Computed values

ωB97X-D3(BJ) run on ligand-exchange pathway from NiCl₂ + In(CH₃)₃ to Ni(CH₃)Cl + In(CH₃)₂Cl in the gas phase finished: first reactant's reacting Ni–Cl bond length = 2.07 Å, Mayer's bond order for the reacting nickel-chlorine bond in the first-listed reactant = 1.15, Hirshfeld partial charge on the Ni atom of the first reactant = 0.41 e, length of the reacting In–C bond in the second reactant = 2.15 Å, MBO(In–C) for the reacting bond in the second reactant = 1.03, Hirshfeld charge on In in the second reactant = 0.60 e
ωB97X-D3(BJ) run on gas-phase insertion transition state [NiCl₂···SiF₂]‡ leading to Ni(SiClF₂)Cl, triplet path, step 2 of 2 finished: r_Ni–Cl (bond cleaved in the reaction) = 2.91 Å, Ni–Cl Mayer BO (bond cleaved in the reaction) = 0.17, Ni–Si distance (bond formed in the reaction) = 2.27 Å, Mayer bond order for the nickel–silicon bond established in the course of the reaction = 0.94, Si–Cl distance (bond formed in the reaction) = 2.09 Å, Mayer bond order for the silicon–chlorine bond established in the course of the reaction = 1.05